Crystal & Symmetry & Case & Method & Remark & Result \\
\hline
Y6PtTe3S2 & C2/m & Br substituting for Te (site 1 of 2), 1 in 12 & r2SCAN meta-GGA & - & unit-cell parameter a 7.193 Å; b 12.44 Å; unit-cell parameter c 7.415 Å; average distance from the dopant site to its 6 nearest neighbors 3.165 Å; volume change per atom -0.230 % \\
TiAu$_{2}$ & I4/mmm & - & SOGGA & doubtful: it includes the strain energy of another functional's geometry & enthalpy of formation -0.47 eV per atom \\
Sr$_{9}$LaPd$_{4}$In$_{2}$ & P1 & closely spaced impurity pair & vdW-DF-cx & - & N(E) within ~0.4 eV of E$_{F}$ 0.633 states/eV per atom \\
Au$_{7}$In$_{6}$Sb$_{2}$ & P$\bar{3}$m1 & neutral missing Au atom (site 2 of 4), periodic cell with 45 atoms & r2SCAN meta-GGA & - & average outward displacement of the defect's nearest neighbors -0.213 Å; largest displacement of a host atom 0.275 Å \\
Mg$_{2}$ZrO$_{4}$ & C2/m & neutral missing Zr atom, periodic cell with 42 atoms & TASK & - & total spin magnetic moment of the cell 4 μ_B; highest spin moment of any atom 0.724 μ_B \\
MgIn$_{2}$GeO$_{6}$ & R3 & - & r2SCAN meta-GGA & - & unit-cell parameter a 5.248 Å; unit-cell parameter c 13.84 Å \\
ordered BaTe$_{0.75}$Se$_{0.25}$ & Im$\bar{3}$m & - & MS-PBEl & - & m$_{e}$* 0.31 m0 \\
Mg2PtPd3 & Cmmm & - & r²SCAN+SOC & - & N(E) within ~0.2 eV of E$_{F}$ 0.430 states/eV per atom \\